Q: What does r²SCAN+rVV10 give for GaCoSb2 (Cm)?
A: The largest local moment is 1.11 μB, the magnetization is 0.00 T, the magnitude of the spin polarisation P at the Fermi energy is 0.00 % and the energy advantage of parallel spin alignment over the best alternative arrangement is -9 meV per magnetic atom.

Task: estimate the r2SCAN result for ScCo2Sr2N3 (P2/m).
Answer: largest local moment 1.43 μB and magnetization 0.00 T

Task: estimate the r2SCAN result for CoFeTi2Si (P1) (remark: the magnetic order is undecided).
Answer: largest local moment 2.32 μB, magnetization 0.37 T, magnitude of the spin polarisation P at the Fermi energy 14 % and energy advantage of parallel spin alignment over the best alternative arrangement 3 meV per magnetic atom

Q: What does r2SCAN give for Fe2Co3Sn (C2/m)?
A: The largest local moment is 2.79 μB, the magnetization is 1.66 T and the magnitude of the spin polarisation P at the Fermi energy is 53 %.